Simulation summary

clean m-ZrO2(-111), surface Zr atom (bonded to 6 O, and to F of the adsorbate; 0.9 Å below the adsorbate-free surface's top heavy atom; one of 3 alike) beside reacted SF4 (split into F3S (on O and Zr) and F (on Zr)), adsorption density 0.75 nm⁻²
functional: r2SCAN+rVV10
remark: other products may be lower
minimum Zr–O bond length: 2.00 Å
largest bonded Zr–O distance: 2.55 Å
surface–adsorbate Zr–F bond length: 2.29 Å